Simulation summary

formula & symmetry & functional & volume [Å³/atom] \\
\hline
Ba$_2$Pb$_2$P$_2$O & I4/mmm & GGA-PBEsol & 27.2 \\